He2FeZrF6 [I4/mmm]
functional: PBEsol+U+V (U and V by linear response)
band gap by PBEsol+U+V: 6.14 eV

Cs3CoS3 [Cmcm], element: Co
functional: PBEsol+U+V (U and V by linear response)
band gap by PBEsol+U+V: 1.54 eV

Co2WCl7 [P2/c], element: W
functional: PBEsol+U+V (U and V by linear response)
band gap by PBEsol+U+V: 2.71 eV

colquiriite-type LiSrCrF6, element: Cr
functional: PBEsol+U+V (U and V by linear response)
band gap by PBEsol+U+V: 6.05 eV

CuMnF4 [I4/mcm], element: Mn
functional: PBEsol+U+V (U and V by linear response)
band gap by PBEsol+U+V: 3.86 eV

K2V3SbO10 [Pna21], element: V
functional: PBEsol+U+V (U and V by linear response)
band gap by PBEsol+U+V: 3.21 eV